Computed values

At the CCSD(T)//ωB97X-D3(BJ) level, the reaction GeOCl(g) → GeO(g) + Cl(g) (remark: not checked against measurements) shows a dissociation energy at 0 K of 1.25 eV.

According to PBE0-D3(BJ)//ωB97X-D3(BJ), the reaction TaF₃Cl₂(g) → TaF₃Cl(g) + Cl(g) (remark: not checked against measurements) has a dissociation energy at 0 K of 4.15 eV.

According to PBE0-D3(BJ)//ωB97X-D3(BJ), the gas-phase dissociation SnCl4(NMe3) → SnCl4 + NMe3 (remark: not checked against measurements) has a dissociation energy at 0 K of 0.78 eV.

At the B2GP-PLYP-D3(BJ)//ωB97X-D3(BJ) level, the gas-phase dissociation MoCp(CO)3 → MoCp(CO)2 + CO (remark: not checked against measurements) shows a dissociation energy at 0 K of 2.20 eV.

According to CCSD(T)//ωB97X-D3(BJ), the gas-phase dissociation SbMe2(iPr) → SbMe(iPr) + CH3 (remark: not checked against measurements) has a dissociation energy at 0 K of 2.52 eV.

At the ωB97M-V//ωB97X-D3(BJ) level, the gas-phase dissociation Si(NEtMe)(OMe)2 → Si(OMe)2 + NEtMe (remark: not checked against measurements) shows a dissociation energy at 0 K of 1.74 eV.

At the ωB97M-V//ωB97X-D3(BJ) level, the gas-phase dissociation MoO2(OiPr) → MoO2 + OiPr (remark: not checked against measurements) shows a dissociation energy at 0 K of 4.51 eV.

At the r2SCAN-D4//ωB97X-D3(BJ) level, the gas-phase dissociation WO2H(OiPr) → WO2H + OiPr (remark: not checked against measurements) shows a dissociation energy at 0 K of 5.05 eV.

At the ωB97M-V//ωB97X-D3(BJ) level, the gas-phase dissociation AlH2(vinyl) → AlH2 + C2H3 (remark: not checked against measurements) shows a dissociation energy at 0 K of 3.97 eV.

At the B2GP-PLYP-D3(BJ)//ωB97X-D3(BJ) level, the gas-phase dissociation Ge(NHMe)(NEtMe) → Ge(NEtMe) + NHMe (remark: not checked against measurements) shows a dissociation energy at 0 K of 3.30 eV.

According to CCSD(T)//ωB97X-D3(BJ), the gas-phase dissociation Ir(O2CH)2 → Ir(O2CH) + O2CH (remark: not checked against measurements; a ground state's spin is unsure) has a dissociation energy at 0 K of 5.23 eV.

According to PBE0-D3(BJ)//ωB97X-D3(BJ), the gas-phase dissociation P(vinyl) → P + C2H3 (remark: not checked against measurements) has a dissociation energy at 0 K of 3.64 eV.

At the B2GP-PLYP-D3(BJ)//ωB97X-D3(BJ) level, the reaction BF₂(OH)(g) → BF₂(g) + OH(g) (remark: not checked against measurements) shows a dissociation energy at 0 K of 6.37 eV.

According to PBE0-D3(BJ)//ωB97X-D3(BJ), the reaction GeF₂Br₂(g) → GeF₂Br(g) + Br(g) (remark: not checked against measurements) has a dissociation energy at 0 K of 3.23 eV.

At the PBE0-D3(BJ)//ωB97X-D3(BJ) level, the reaction SnF₂(OH)(g) → SnF₂(g) + OH(g) (remark: not checked against measurements) shows a dissociation energy at 0 K of 1.59 eV.

At the ωB97M-V//ωB97X-D3(BJ) level, the gas-phase dissociation SiH2ClBr → SiH2Cl + Br (remark: not checked against measurements) shows a dissociation energy at 0 K of 3.96 eV.

According to ωB97M-V//ωB97X-D3(BJ), the gas-phase dissociation SnH(SiH3) → SnH + SiH3 (remark: not checked against measurements) has a dissociation energy at 0 K of 2.19 eV.

At the PBE0-D3(BJ)//ωB97X-D3(BJ) level, the gas-phase dissociation Ge(CH2tBu)Cl3 → Ge(CH2tBu)Cl2 + Cl (remark: not checked against measurements) shows a dissociation energy at 0 K of 3.90 eV.

According to B2GP-PLYP-D3(BJ)//ωB97X-D3(BJ), the reaction ZrCl₃(OSiH₃)(g) → ZrCl₃(g) + SiH₃O(g) (remark: not checked against measurements) has a dissociation energy at 0 K of 5.85 eV.

At the r2SCAN-D4//ωB97X-D3(BJ) level, the gas-phase dissociation Zr(OMe)4(NH3) → Zr(OMe)4 + NH3 (remark: not checked against measurements) shows a dissociation energy at 0 K of 0.54 eV.

At the PBE0-D3(BJ)//ωB97X-D3(BJ) level, the gas-phase dissociation YCp2 → YCp + Cp (remark: not checked against measurements; a ground state's spin is unsure) shows a dissociation energy at 0 K of 4.28 eV.

At the CCSD(T)//ωB97X-D3(BJ) level, the reaction SiOF(OH)(g) → SiOF(g) + OH(g) (remark: not checked against measurements) shows a dissociation energy at 0 K of 5.37 eV.

According to PBE0-D3(BJ)//ωB97X-D3(BJ), Fe–OH bond cleavage in gas-phase Fe(OH) (remark: not checked against measurements; a ground state's spin is unsure) has a dissociation energy at 0 K of 3.51 eV.

According to r2SCAN-D4//ωB97X-D3(BJ), the reaction Sr(O₂CH)₂(g) → Sr(O₂CH)(g) + O₂CH(g) (remark: not checked against measurements) has a dissociation energy at 0 K of 5.33 eV.